{"formula": "rutile GeO2", "sg": "P42/mnm", "case": "(100) surface, 4.4 Å film", "xc": "MACE-MPA-0 (machine-learned potential)", "surface energy [J/m2]": 0.84}
{"formula": "antifluorite Mg2Sn", "sg": "Fm-3m", "case": "(111) surface, 15.7 Å film", "xc": "r²SCAN+rVV10", "remark": "doubtful: it includes the strain energy of another functional's geometry", "surface energy [J/m2]": 0.60}
{"formula": "tetragonal iridium oxide", "sg": "P4_2/mnm", "case": "(100) face, thickness t = 9.0 Å", "xc": "MACE-MPA-0 (machine-learned potential)", "surface energy [J/m2]": 1.73}
{"formula": "L12 AgAu3", "sg": "Pm-3m", "xc": "DFT-PBE", "density of states within about 0.4 eV of the Fermi level [states/eV per atom]": 0.285, "shear modulus (Hill average) [GPa]": 23.57, "Young's modulus (Hill average) [GPa]": 66.62, "energy of mixing from Ag and Au in the Fm-3m structure [meV/atom]": -46.15, "Poisson's ratio (Hill average)": 0.413, "longitudinal speed of sound in a polycrystal [km/s]": 3.130}
{"formula": "rhombohedral zinc germanium nitride", "sg": "R3m", "xc": "MACE-MPA-0+D3(BJ) (machine-learned potential)", "shear modulus (Hill average) [GPa]": 74.97, "Young's modulus (Hill average) [GPa]": 193.3, "elastic constant C11 [GPa]": 283.7, "elastic constant C12 [GPa]": 100.1, "elastic constant C13 [GPa]": 75.71, "elastic constant C33 [GPa]": 306.4}
{"formula": "rhombohedral Ca3As2O8", "sg": "R-3m", "xc": "PBEsol+D3(BJ)", "volume [Å³/atom]": 12.2}
{"formula": "monoclinic ScAl3O6", "sg": "Cm", "xc": "DFT-PBEsol", "hole mass (harmonic mean over directions) [m_e]": 2.148, "highest zone-centre vibration of the computed cell [cm⁻¹]": 818.6}
{"formula": "orthorhombic PdNiSi", "sg": "Amm2", "xc": "DFT-PBEsol", "bulk modulus [GPa]": 188}